DFT results

When the splitting of adsorbed CH3F into adsorbed CH3 and one fluorine adatom on the silicon-terminated (10-11) plane of hexagonal MoSi2 is calculated with rev-vdW-DF2, the C-F bond length in the transition state (breaking bond) is 1.87 Å, the magnitude of the TS imaginary frequency with the slab atoms held fixed is 535 cm^-1, the Bader charge on the adsorbate in the transition state (net) is -0.39 e and the zero-point energy contribution to the forward activation barrier is -0.09 eV. We ran LAK + Landauer transport on the asymmetric (-1 1 11)/(-7 7 5) boundary in a 55.9° [110] tilt bicrystal of CsCl-type NiAl (remark: the same calculation in r2SCAN missed its lab check on pure metals' clean boundaries; a form of nearly equal energy has another resistance) and found that its area-normalized resistance is 0.823 fΩ m², its mean electron reflection probability for incidence from the (-1 1 11) grain is 43.3 %, its mean electron reflection probability for incidence from the (-7 7 5) grain is 48.1 % and its Landauer conductance per unit cross-sectional area is 0.5550 ×10¹⁵ S/m². When an O atom (bonded to 2 Ga and 1 Zn; 3.56 Å from the defect) at interstitial H (charge -1; as H on metal; nearest metals Ga at 1.7 Å, Zn at 1.8 Å, Ga at 2.9 Å, Zn at 2.9 Å and Ga at 3.2 Å) in amorphous InGaZnO4 is calculated with LAK on r2SCAN geometries (remark: such values missed their lab check; a learned potential made the glass; usually not the lowest form at this charge), the ¹⁷O quadrupolar coupling constant C_Q is 4.14 MHz. When the gas-phase dissociation CrH2 → CrH + H is calculated with PBE0-D3(BJ)//ωB97X-D3(BJ) (remark: not checked against measurements), the energy required to break the bond at T = 0 K is 1.95 eV. When substitutional Zn in cubic diamond (carbon) (q = +1, spin state 2S = 3) is calculated with HSE06 (partly with r2SCAN force constants) + T-matrix (remark: not checked against measurements; leaves out scattering by the defect's spin or reorientation; from a small supercell, whose images affect the defect strongly), the frequency of resonant phonon scattering is 6.8 THz. We ran HSE06-D3//r2SCAN+rVV10 on MgCp2 adsorbed on β-Si3N4(0001) with 6.0 F and 6.0 NH per nm² (not dissociated, surface concentration 0.67E14 cm-2) (remark: not checked against measurements) and found that its E_slab+ads − E_slab − E_ads,free is -0.56 eV. We ran r2SCAN-D4//ωB97X-D3(BJ) on the gas-phase dissociative ionization e⁻ + Ru(chd)(CO)3 → Ru(chd)(CO)2 + CO⁺ + 2 e⁻ (chd: 1,3-cyclohexadiene) (remark: not checked against measurements) and found that its thermochemical threshold Eth(0 K) is 15.70 eV. We ran r2SCAN-D4//ωB97X-D3(BJ) on gaseous Hf(NMe2)2(OH)2 (name: bis(dimethylamido)dihydroxohafnium) (remark: not checked against measurements) and found that its IP_vert is 7.07 eV and its adiabatic ionisation energy is 6.69 eV. We ran r2SCAN meta-GGA on Sn at an Al site of the [001] Σ5 (310) symmetric tilt grain boundary in θ-CuAl2 (one solute per 0.91 nm² of boundary area) (remark: not checked against measurements) and found that its effect of solute on work of separation, per solute atom, Rice-Wang (positive = cohesion-enhancing, negative = embrittling), ground-state solute site on either fracture surface is -0.90 eV, its work of separation with solute minus that without, per area (solute at the most stable site of either fracture surface) is -0.16 J/m² and its surface binding energy of the solute with respect to a substitutional site in bulk CuAl2, most stable site on either fracture surface, negative for binding is -1.16 eV. When In2LiRh (space group Fm-3m) ((111) single crystal, in-plane transport perpendicular to [10-1], fully diffuse surface scattering (p = 0)) is calculated with r2SCAN + a Boltzmann size-effect model (remark: not checked against measurements; its bulk resistivity comes from a calculation that missed its lab check), the thin-film resistivity at 295 K and 5 nm thickness is 18.5 μΩ-cm, the thin-film resistivity at 295 K and 10 nm thickness is 13.4 μΩ-cm and the thin-film resistivity at 295 K and 20 nm thickness is 10.8 μΩ-cm. When (cyclopentadienyl)tris(dimethylamido)hafnium adsorbed on a full inhibitor layer of 1,3-dimethylimidazol-2-ylidene (bound by IMe → C5H7N2* + ½ H2; 3.8 per nm²), less one molecule per cell, on clean ruthenium (0001) surface (1.57 nm² of surface per supercell) is calculated with rev-vdW-DF2//r2SCAN+rVV10 (remark: not checked against measurements), the E_ads of the molecule (negative = bound) is -0.95 eV. When the etch step (*O)SiF3 + COF2(g) → *OCOF + SiF4(g) (COF2 breaking the last Si-O back bond; once the site has reacted with 2 HF) on amorphous SiO2 surface bearing 4.1 OH per square nanometer (reaction site: Si, initial bonds to F: 1.56, 1.57 and 1.57 Å, to O: 1.60 Å, bond broken: 1.60 Å, cell area: 1.45 nm²) is calculated with rev-vdW-DF2//r2SCAN+rVV10 (remark: not checked against measurements; a better way to the gas may need less; one patch of a glass that a learned potential made; one site of one small amorphous model; the surface is metastable, as it has a lower form), the energy required to desorb the volatile reaction product is 0.24 eV.